## SrPb₃ (Pm3̄m)
HSE results
average DOS within approximately ±0.4 eV of the Fermi level: 0.331 states/eV per atom

## TaNb₄Cu₄Si₄ (I4/m), neutral Si vacancy defect (v_Si), simulation box of 26 atoms
HSE12s results
average DOS within approximately ±0.4 eV of the Fermi level: 0.330 states/eV per atom

## Pd₂Si (Fm3̄m), Si-site As (As_Si), 1 out of 8
MGGAC results
average DOS within approximately ±0.4 eV of the Fermi level: 0.484 states/eV per atom

## Y₆CoSn₂ (P31m)
GGA-PBEsol results
average DOS within approximately ±0.4 eV of the Fermi level: 1.253 states/eV per atom

## TiW₄CN₄ (Amm2)
r2SCAN+SOC results
average DOS within approximately ±0.4 eV of the Fermi level: 0.324 states/eV per atom

## Ni6AgIn4Bi (Imm2), Au substituting for Ni (site 1 of 2), 1 in 18
r²SCAN results
average DOS within approximately ±0.4 eV of the Fermi level: 0.497 states/eV per atom

## LaCu₇O₁₂ (Im3̄), neutral La-on-Cu antisite (La_Cu) (4-fold site), simulation box of 40 atoms
GGA-PBEsol results
average DOS within approximately ±0.4 eV of the Fermi level: 0.445 states/eV per atom

## Ru₂Ge₃ (I4/mmm)
LDA results
average DOS within approximately ±0.4 eV of the Fermi level: 0.780 states/eV per atom
spin polarization ratio near the Fermi energy: 2.25 %
max. atomic spin moment ms: 0.285 Bohr magnetons

## SrRu₂SiP (I4mm)
HSE results
average DOS within approximately ±0.4 eV of the Fermi level: 0.332 states/eV per atom

## Ti₄AuGa₃ (P4/mmm)
r2SCAN+SOC results
average DOS within approximately ±0.4 eV of the Fermi level: 0.724 states/eV per atom

## CaIn₂ (P6₃/mmc), In-site Ag (Ag_In), 25% Ag-doped
LAK results
average DOS within approximately ±0.4 eV of the Fermi level: 0.470 states/eV per atom

## PtNi₃ (Cmmm), neutral Ni vacancy defect (v_Ni) (site 2 of 3), simulation box of 32 atoms
GAM results
average DOS within approximately ±0.4 eV of the Fermi level: 1.425 states/eV per atom
spin polarization ratio near the Fermi energy: -74.78 %
total magnetization of the cell: 20.07 Bohr magnetons
max. atomic spin moment ms: 0.808 Bohr magnetons